DFT results

Calculations on a Ga atom (bonded to 5 O; 2.59 Å from the defect) at an O vacancy holding two H (charge +2; as one H on metal and a hydroxyl; the missing O was bonded to 2 Ga and 2 Zn; nearest metals Ga at 1.8 Å, Zn at 2.2 Å, Ga at 2.3 Å, Zn at 2.5 Å and Ga at 3.2 Å) in amorphous Ga-Zn oxide (Ga:Zn = 5:1) with HSE06 on r2SCAN geometries (remark: such values missed their lab check; a learned potential made the glass) yield a ⁷¹Ga quadrupolar coupling constant C_Q of 8.7 MHz.
Calculations on the reaction N-[C2H6ClSi]* + MoO2Cl2 → N-MoOCl2(O[C2H6ClSi])* at a full inhibitor layer of dichlorodimethylsilane (bound by SiMe2Cl2 + H* → SiC2H6Cl* + HCl; 2.6 per nm²) on amorphous Si3N4 surface with 4.3 NH2 nm⁻² and 4.3 NH nm⁻² (1.16 nm² cell, gas at 10 Pa) with transition-state theory on HSE06-D3(BJ)//r2SCAN+rVV10 (remark: not checked against measurements; an unconfirmed saddle; its edge-sharing tetrahedra may be unusually reactive; one patch of a glass that a learned potential made; the slab has a lower form; with estimated vibrations) yield a log10 of the surface reaction rate constant relative to the adsorbed state, k in s⁻¹, T = 400 °C of -5.9.
With r2SCAN+rVV10 with PBEsol's Born charges and ε∞, we obtain for a rutile cell of 12 TiO2 formula units with 2 Ti replaced with Er and 1 O atom removed (lowest arrangement found, stress-free, space group Pm, the ideal rutile cell's axes a ≤ b, single domain at 0 K and fixed strain) (remark: this method missed its lab check; the rutile cell can't hold a distortion that may lower it; a very soft mode makes the permittivity uncertain along one axis; functionals disagree on whether it's polar; the cell is polar, so this may be a frozen ferroelectric's response; its symmetry isn't settled; undoped rutile TiO2 comes out much too soft) a lowest principal static dielectric constant of 23.2, a middle eigenvalue of ε_static of 50.2 and an ε_static (largest eigenvalue) of 140.
Calculations on interstitial Ru in alpha-AlF3 in R-3c (with the pure elements as reservoirs) with HSE06 hybrid DFT (remark: a lower state may be missing; a hybrid suits this metal reservoir poorly; not checked against measurements) yield a defect formation energy at the valence band maximum (q = -2) of 26.95 eV.
With r2SCAN meta-GGA, we obtain for polar orthorhombic (Pca21) ZrO2 ((111) film at -2% biaxial strain, lowest unconstrained path found for polarization reversal in 32 formula units) (remark: not checked against measurements) a ΔE_sw (switching barrier) of 25.2 meV per formula unit.
With scalar-relativistic ωB97M-V, we obtain for an isolated pair of neutral Sr and Y atoms (lowest electronic state found, relative to the separate atoms) (remark: not checked against measurements) an interaction potential at an internuclear distance of 2.2 Å of 3.484 eV, an interaction potential at an internuclear distance of 2.4 Å of 2.138 eV, an interaction potential at an internuclear distance of 2.6 Å of 1.281 eV, an interaction potential at an internuclear distance of 2.8 Å of 0.769 eV and an interaction potential at an internuclear distance of 3 Å of 0.490 eV.
With r2SCAN-D4//ωB97X-D3(BJ), we obtain for dissociative electron attachment to gas-phase SiH3(SH) forming SH⁻ and SiH3 (remark: not checked against measurements) a minimum energy thermochemically required for the reaction at 0 K of 1.35 eV.
Calculations on the gas-phase dissociation SiF2Br2 → SiFBr2 + F with CCSD(T)//ωB97X-D3(BJ) (remark: not checked against measurements) yield a BDE at 0 K of 6.68 eV.
Calculations on a (010) slab in vacuum with 7 cation layers cleaved from bulk θ-Al2O3 (space group C2/m) (indexed on a 11.8 × 2.9 × 5.6 Å cell, bare) with r2SCAN on r2SCAN+rVV10 geometries (remark: not checked against measurements; it may have no barrier to the lower form; only metastable) yield a surface energy σ (mean of both faces) of 2.15 J/m², an energy relative to the bulk α (corundum, R-3c) phase of 668.8 meV per cation and an absolute vacuum-level difference between the two surfaces of 0.00 eV.
With rev-vdW-DF2//r2SCAN+rVV10, we obtain for the reaction Si2H6(g) → Si2H5* + H* (dissociative adsorption) at the two atoms of one dimer (bare Si and bare Si) on clean Si(001)-(2×1) with a single substitutional P in the top layer, at the nearest equivalent site not directly bonded to the reaction site (2.36 nm² cell) (remark: not checked against measurements) an E_ads before reaction (negative = bound) of -0.62 eV and an overall reaction energy, from the separated reactants to the product of -2.37 eV.
With optB88-vdW//rev-vdW-DF2, we obtain for COOH* → COH* + O* on Mo(321) (remark: the same calculation in rev-vdW-DF2 missed its lab check) a forward activation barrier from the adsorbed reactant of 0.60 eV.
Calculations on an O atom (bonded to 2 In, 1 Ga and 1 Zn; 2.58 Å from the defect) at an O vacancy holding one H (charge +1; as H on metal; the missing O was bonded to 2 In and 2 Zn; nearest metals In at 2.0 Å, Zn at 2.2 Å, Zn at 2.2 Å, In at 2.6 Å and Zn at 3.2 Å) in InGaZnO4 (amorphous) with r2SCAN meta-GGA (remark: not checked against measurements; a learned potential made the glass; without the cell's charged background, about 0.2 eV higher per unit of positive charge; with the core hole its sign may differ) yield an initial-state O 1s binding energy relative to the average for oxygen in the defect-free film of 0.67 eV and an initial-state O 1s core-level binding energy shift relative to the same atom in the defect-free structure of 0.34 eV.
Calculations on Cl⁻ formation from gaseous SF2Cl by electron-induced ion-pair dissociation, leaving SF2⁺ with B2GP-PLYP-D3(BJ)//ωB97X-D3(BJ) (remark: not checked against measurements) yield a minimum energy thermochemically required for the reaction at 0 K of 7.48 eV.
With scalar-relativistic r2SCAN, we obtain for a free pair of neutral iron and rhodium atoms (lowest electronic state found, head-on collision, by centre-of-mass energy) (remark: not checked against measurements) a distance of closest approach at 1000 eV of 0.601 Å and a distance of closest approach at 3000 eV of 0.4239 Å.
Calculations on CH3CH2NHCH3* on Ru(0001) with r2SCAN+rVV10//rev-vdW-DF2 (remark: the same calculation in rev-vdW-DF2 missed its lab check) yield an adsorption energy, with more negative values meaning stronger binding of -1.64 eV and an E_f [CH4(g)/NH3(g)/H2(g) reference] of 1.10 eV.
Calculations on the initial uptake of (cyclopentadienyl)tris(dimethylamido)hafnium after the inhibitor iodoethane (100 Pa; a full layer wherever it stays) on clean Cu(111) surface versus an a-HfO2 surface with 6.7 OH groups per nm² (precursor at 10 Pa) with transition-state theory on optB88-vdW//r2SCAN+rVV10 (no better than guessing on published processes) (remark: r2SCAN+rVV10 missed its lab check on sticking probabilities; first steps on ideal surfaces, not a film's selectivity; one patch of a glass that a learned potential made; this approach missed its lab check on selectivity; uptake on HfO2 is rough) yield a decadic logarithm of the uptake rate ratio r(Cu(111))/r(HfO2) at 150 °C of 6.0 and a decadic logarithm of the uptake rate ratio r(Cu(111))/r(HfO2) at 250 °C of 6.3.